Computed values

Mo(321) with adsorbed BHI2 by rev-vdW-DF2 (remark: this method missed its lab check on binding energies; some starts fell apart, so it may be short-lived) -> ΔG_ads (harmonic approximation, 200 °C, 10 Pa) -0.10 eV, ΔG_ads (harmonic approximation, 300 °C, 10 Pa) 0.15 eV, ΔG_ads (harmonic approximation, 400 °C, 10 Pa) 0.41 eV
cyclo[C(CH3)CH2CH2CH2CH] adsorbed on Si-terminated PtSi(011) (axes b < a < c) by rev-vdW-DF2 (remark: this method missed its lab check on binding energies) -> ΔG_ads (harmonic approximation, 200 °C, 10 Pa) -0.35 eV, ΔG_ads (harmonic approximation, 300 °C, 10 Pa) -0.06 eV, ΔG_ads (harmonic approximation, 400 °C, 10 Pa) 0.23 eV
HCN adsorbed on Si-terminated CoSi2(111) by rev-vdW-DF2 (remark: this method missed its lab check on binding energies) -> ΔG_ads (harmonic approximation, 200 °C, 10 Pa) -0.09 eV, ΔG_ads (harmonic approximation, 300 °C, 10 Pa) 0.17 eV, ΔG_ads (harmonic approximation, 400 °C, 10 Pa) 0.43 eV
SiF₃I adsorbed on Ni-terminated δ-Ni₂Si(100) (axes b < a < c) by r²SCAN+rVV10//rev-vdW-DF2 (remark: the same calculation in rev-vdW-DF2 missed its lab check on binding energies) -> ΔG_ads (harmonic approximation, 200 °C, 10 Pa) 0.28 eV, ΔG_ads (harmonic approximation, 300 °C, 10 Pa) 0.52 eV, ΔG_ads (harmonic approximation, 400 °C, 10 Pa) 0.76 eV
HI_ads on rhodium (111) by r²SCAN+rVV10//rev-vdW-DF2 (remark: the same calculation in rev-vdW-DF2 missed its lab check on binding energies; some starts fell apart, so it may be short-lived; the slab's lower magnetic state isn't used) -> ΔG_ads (harmonic approximation, 200 °C, 10 Pa) 0.14 eV, ΔG_ads (harmonic approximation, 300 °C, 10 Pa) 0.35 eV, ΔG_ads (harmonic approximation, 400 °C, 10 Pa) 0.55 eV
Cl* on Si-terminated tetragonal MoSi₂(112) by RPBE//rev-vdW-DF2 (remark: the same calculation in rev-vdW-DF2 missed its lab check on binding energies) -> ΔG_ads (harmonic approximation, 200 °C, 10 Pa) -2.48 eV, ΔG_ads (harmonic approximation, 300 °C, 10 Pa) -2.27 eV, ΔG_ads (harmonic approximation, 400 °C, 10 Pa) -2.07 eV
CO adsorbed on Ni/Si-terminated NiSi(010) (axes b < a < c) by RPBE//rev-vdW-DF2 (remark: the same calculation in rev-vdW-DF2 missed its lab check on binding energies) -> ΔG_ads (harmonic approximation, 200 °C, 10 Pa) 0.27 eV, ΔG_ads (harmonic approximation, 300 °C, 10 Pa) 0.50 eV, ΔG_ads (harmonic approximation, 400 °C, 10 Pa) 0.72 eV
Al(Me-amd)(CH3)2 adsorbed on Al-terminated θ-CuAl2(001), Me-amd: N,N'-dimethylacetamidinate by rev-vdW-DF2 (remark: this method missed its lab check on binding energies; some starts fell apart, so it may be short-lived) -> ΔG_ads (harmonic approximation, 200 °C, 10 Pa) -0.05 eV, ΔG_ads (harmonic approximation, 300 °C, 10 Pa) 0.31 eV, ΔG_ads (harmonic approximation, 400 °C, 10 Pa) 0.66 eV
SiBr₃CH₃/C49-TiSi₂(021) (Si-terminated, a < c < b) by optB88-vdW//rev-vdW-DF2 (remark: the same calculation in rev-vdW-DF2 missed its lab check on binding energies) -> ΔG_ads (harmonic approximation, 200 °C, 10 Pa) 0.73 eV, ΔG_ads (harmonic approximation, 300 °C, 10 Pa) 0.99 eV, ΔG_ads (harmonic approximation, 400 °C, 10 Pa) 1.24 eV
CH3CCC(CH3)O adsorbed on Al/Ni-terminated NiAl(110) by optB88-vdW//rev-vdW-DF2 (remark: the same calculation in rev-vdW-DF2 missed its lab check on binding energies) -> ΔG_ads (harmonic approximation, 200 °C, 10 Pa) -1.10 eV, ΔG_ads (harmonic approximation, 300 °C, 10 Pa) -0.78 eV, ΔG_ads (harmonic approximation, 400 °C, 10 Pa) -0.47 eV
C2H2 adsorbed on Ru(10-15) by rev-vdW-DF2 (remark: this method missed its lab check on binding energies) -> ΔG_ads (harmonic approximation, 200 °C, 10 Pa) -2.15 eV, ΔG_ads (harmonic approximation, 300 °C, 10 Pa) -1.90 eV, ΔG_ads (harmonic approximation, 400 °C, 10 Pa) -1.65 eV
WO₂F₂(ads) on Si-terminated WSi₂(112), tetragonal phase by RPBE//rev-vdW-DF2 (remark: the same calculation in rev-vdW-DF2 missed its lab check on binding energies) -> ΔG_ads (harmonic approximation, 200 °C, 10 Pa) -0.38 eV, ΔG_ads (harmonic approximation, 300 °C, 10 Pa) -0.09 eV, ΔG_ads (harmonic approximation, 400 °C, 10 Pa) 0.19 eV
AlH2(CH3) adsorbed on Al-terminated γ-TiAl(110) by rev-vdW-DF2 (remark: this method missed its lab check on binding energies) -> ΔG_ads (harmonic approximation, 200 °C, 10 Pa) -0.74 eV, ΔG_ads (harmonic approximation, 300 °C, 10 Pa) -0.48 eV, ΔG_ads (harmonic approximation, 400 °C, 10 Pa) -0.23 eV
Si₃H₈ adsorbate on a Sc/Si-terminated ScSi(010) slab (bulk axes c < a < b) by rev-vdW-DF2 (remark: this method missed its lab check on binding energies; some starts fell apart, so it may be short-lived) -> ΔG_ads (harmonic approximation, 200 °C, 10 Pa) -0.83 eV, ΔG_ads (harmonic approximation, 300 °C, 10 Pa) -0.51 eV, ΔG_ads (harmonic approximation, 400 °C, 10 Pa) -0.19 eV
TaBr₃* on Al-terminated Al₃Ta(110) by RPBE//rev-vdW-DF2 (remark: the same calculation in rev-vdW-DF2 missed its lab check on binding energies) -> ΔG_ads (harmonic approximation, 200 °C, 10 Pa) -1.44 eV, ΔG_ads (harmonic approximation, 300 °C, 10 Pa) -1.15 eV, ΔG_ads (harmonic approximation, 400 °C, 10 Pa) -0.86 eV
SiBr₂I₂* on Si-terminated Mo₃Si(110) by RPBE//rev-vdW-DF2 (remark: the same calculation in rev-vdW-DF2 missed its lab check on binding energies) -> ΔG_ads (harmonic approximation, 200 °C, 10 Pa) 0.63 eV, ΔG_ads (harmonic approximation, 300 °C, 10 Pa) 0.90 eV, ΔG_ads (harmonic approximation, 400 °C, 10 Pa) 1.18 eV
AlBrI₂* on Al-terminated Al₃Ti(110) by optB88-vdW//rev-vdW-DF2 (remark: the same calculation in rev-vdW-DF2 missed its lab check on binding energies) -> ΔG_ads (harmonic approximation, 200 °C, 10 Pa) -0.95 eV, ΔG_ads (harmonic approximation, 300 °C, 10 Pa) -0.67 eV, ΔG_ads (harmonic approximation, 400 °C, 10 Pa) -0.41 eV
PH₃* on Al-terminated RuAl(100) by optB88-vdW//rev-vdW-DF2 (remark: the same calculation in rev-vdW-DF2 missed its lab check on binding energies) -> ΔG_ads (harmonic approximation, 200 °C, 10 Pa) 0.56 eV, ΔG_ads (harmonic approximation, 300 °C, 10 Pa) 0.82 eV, ΔG_ads (harmonic approximation, 400 °C, 10 Pa) 1.07 eV
CO₂ on CsCl-type RuSi(110) terminated by both Ru and Si by optB88-vdW//rev-vdW-DF2 (remark: the same calculation in rev-vdW-DF2 missed its lab check on binding energies) -> ΔG_ads (harmonic approximation, 200 °C, 10 Pa) 0.73 eV, ΔG_ads (harmonic approximation, 300 °C, 10 Pa) 0.92 eV, ΔG_ads (harmonic approximation, 400 °C, 10 Pa) 1.10 eV
ZrI3 adsorbed on Si-terminated ZrSi2(021) (axes c < a < b) by optB88-vdW//rev-vdW-DF2 (remark: the same calculation in rev-vdW-DF2 missed its lab check on binding energies) -> ΔG_ads (harmonic approximation, 200 °C, 10 Pa) -2.47 eV, ΔG_ads (harmonic approximation, 300 °C, 10 Pa) -2.18 eV, ΔG_ads (harmonic approximation, 400 °C, 10 Pa) -1.90 eV
Cu(dmap)2 adsorbed on Cu(111), dmap: 1-dimethylamino-2-propoxide by optB88-vdW//rev-vdW-DF2 (remark: the same calculation in rev-vdW-DF2 missed its lab check on binding energies) -> ΔG_ads (harmonic approximation, 200 °C, 10 Pa) -1.12 eV, ΔG_ads (harmonic approximation, 300 °C, 10 Pa) -0.83 eV, ΔG_ads (harmonic approximation, 400 °C, 10 Pa) -0.54 eV
H₂_ads on nickel (111) by rev-vdW-DF2 (remark: this method missed its lab check on binding energies) -> ΔG_ads (harmonic approximation, 200 °C, 10 Pa) 0.66 eV, ΔG_ads (harmonic approximation, 300 °C, 10 Pa) 0.85 eV, ΔG_ads (harmonic approximation, 400 °C, 10 Pa) 1.03 eV
N₂H₄(ads) on β-Mo₂N(001) (Mo/N-term.) by rev-vdW-DF2 (remark: this method missed its lab check on binding energies) -> ΔG_ads (harmonic approximation, 200 °C, 10 Pa) -0.50 eV, ΔG_ads (harmonic approximation, 300 °C, 10 Pa) -0.24 eV, ΔG_ads (harmonic approximation, 400 °C, 10 Pa) 0.02 eV
BH2F adsorbed on W(110) by r²SCAN+rVV10//rev-vdW-DF2 (remark: the same calculation in rev-vdW-DF2 missed its lab check on binding energies) -> ΔG_ads (harmonic approximation, 200 °C, 10 Pa) -1.32 eV, ΔG_ads (harmonic approximation, 300 °C, 10 Pa) -1.06 eV, ΔG_ads (harmonic approximation, 400 °C, 10 Pa) -0.81 eV